First-principles data

gold (R-3m, no. 166)
functional: AM05
calculated band gap: 0.0 eV
measured: Au (phase not stated): band gap = 0 eV (a metal, no gap)

Nb₉Ta (P4/mmm, no. 123), +2% biaxial strain in the (001) plane
functional: DFT-HSE06
calculated band gap: 0.0 eV